N12 predicts that ScTiP2 [R-3m] has a calculated band gap of 0.0 eV.
MS0 gives tetragonal Lu2Sc3Ga2N7 [I4mm, #107] a calculated band gap of 0.4 eV.
r2SCAN predicts that Tl5Br4I [C2/m] has a calculated band gap of 2.5 eV.
M06-SX gives trigonal Pd3In2 [P-3m1, #164] a calculated band gap of 0.0 eV.